[r2SCAN+rVV10] otherwise clean GaAs(110), reaction H* + H* → H2(g) (recombinative desorption) at two bonded surface atoms (Ga-H and P-H), 1.35 nm² cell: Bader charge of reacting P (TS) = -0.73 e, Bader charge of reacting Ga (TS) = 0.82 e